Calculated properties

[MS1] orthorhombic Sr2Au2Al(100) in Fdd2, d_slab = 10.8 Å (remark: doubtful: it includes the strain energy of another functional's geometry): surface energy = 0.68 J/m^2
[r²SCAN] tetragonal RhCu2Al3(101) in P4/mmm, d_slab = 11.4 Å: surface energy = 1.71 J/m^2
[SevenNet-l3i5 (machine-learned potential)] orthorhombic BaPd2Ga(100) in Pmmn, d_slab = 8.7 Å: surface energy = 0.57 J/m^2
[PET-OMat-S (machine-learned potential)] trigonal ZrMo2SiC4(11-20) in P3m1, d_slab = 8.5 Å: surface energy = 1.81 J/m^2
[HSE] monoclinic CsTaSBr4(100) in C2, d_slab = 16.9 Å (remark: doubtful: it includes the strain energy of another functional's geometry): surface energy = 0.00 J/m^2
[GGA-PBEsol] tetragonal Ti2Rh3(001) in I4/mmm, d_slab = 7.5 Å: surface energy = 1.93 J/m^2
[HSE] hexagonal Sc3Au2CuZn3(10-10) in P-62m, d_slab = 6.1 Å (remark: doubtful: it includes the strain energy of another functional's geometry): surface energy = 1.55 J/m^2
[MACE-MPA-0 (machine-learned potential)] tetragonal SrPdZnSn2(100) in P4/nmm, d_slab = 9.1 Å: surface energy = 0.68 J/m^2
[HISS] orthorhombic YPt4Ge(001) in Pmma, d_slab = 13.7 Å (remark: doubtful: it includes the strain energy of another functional's geometry): surface energy = 0.99 J/m^2
[PET-OMAD-S (machine-learned potential)] HfZr3NbN5 in I4mm, (110) surface, 6.8 Å film (remark: doubtful: the cells may differ in a second way, such as a distortion that only some of them made, so their differences needn't come from the stated change): surface energy = 1.32 J/m^2
[PET-OMat-S (machine-learned potential)] orthorhombic CePt(110) in Cmcm, d_slab = 7.2 Å: surface energy = 0.68 J/m^2
[HISS] monoclinic BaAgVTe3(100) in P2_1/m, d_slab = 7.8 Å (remark: doubtful: it includes the strain energy of another functional's geometry): surface energy = 0.45 J/m^2
[HSE] triclinic La6CN2(110) in P-1, d_slab = 12.4 Å (remark: doubtful: it includes the strain energy of another functional's geometry): surface energy = 0.75 J/m^2
[GGA-PBEsol] Zr5Fe4Co in P4/mmm, (110) surface, 4.4 Å film: surface energy = 1.89 J/m^2
[vdW-DF2] orthorhombic SrPtAuAl5(100) in Imm2, d_slab = 10.3 Å (remark: doubtful: it includes the strain energy of another functional's geometry): surface energy = 0.87 J/m^2
[HSE] β-niobium hemicarbide(10-10), d_slab = 15.6 Å (remark: doubtful: it includes the strain energy of another functional's geometry): surface energy = 3.19 J/m^2
[HSE] tetragonal AgCuGa4(101) in P4/mmm, d_slab = 6.8 Å (remark: doubtful: it includes the strain energy of another functional's geometry): surface energy = 0.78 J/m^2
[MS0] tetragonal Nb2Co2In(100) in P4/mbm, d_slab = 14.0 Å (remark: doubtful: it includes the strain energy of another functional's geometry): surface energy = 2.31 J/m^2
[HSE] monoclinic Ta4WC5(100) in C2/m, d_slab = 4.5 Å (remark: doubtful: it includes the strain energy of another functional's geometry): surface energy = 3.55 J/m^2
[GGA-PBEsol] monoclinic Sc6Ge2PTe3(010) in C2/m, d_slab = 11.8 Å: surface energy = 1.29 J/m^2
[N12] trigonal Ag5Cu4(10-10) in P31m, d_slab = 16.5 Å (remark: doubtful: it includes the strain energy of another functional's geometry): surface energy = 1.10 J/m^2
[r²SCAN] monoclinic Ba2N2At(010) in C2/c, d_slab = 4.4 Å: surface energy = 0.43 J/m^2
[r²SCAN] tetragonal Y8InSe4(101) in I4/m, d_slab = 7.5 Å: surface energy = 1.03 J/m^2
[GGA-PBEsol] tetragonal LaYInGa(110) in P4mm, d_slab = 7.8 Å: surface energy = 1.04 J/m^2